Simulation summary

- a-Si2N2O, substitutional iridium impurity at the silicon site, mean over sites: HSE06 (remark: this method failed its lab check in oxides; a learned potential made the glass) effective electron–electron correlation energy U (charge state 0) 1.20 eV, effective electron–electron correlation energy U (charge state -1) 1.18 eV
- a-Al2HfO5, substitutional phosphorus impurity at the aluminum site, mean over sites: HSE06 (remark: this method failed its lab check; a learned potential made the glass) effective electron–electron correlation energy U (charge state +1) -2.04 eV, effective electron–electron correlation energy U (charge state 0) 2.60 eV
- a-SiO2, interstitial cobalt atom, mean over sites: HSE06 (remark: this method failed its lab check; a learned potential made the glass; HSE06 spreads holes too much in silica) effective electron–electron correlation energy U (charge state +1) 3.00 eV
- a-SrTiO3, substitutional niobium impurity at the titanium site, mean over sites: HSE06 (remark: this method failed its lab check; a learned potential made the glass; only 2 of 6 sites gave a value) effective electron–electron correlation energy U (charge state 0) 0.31 eV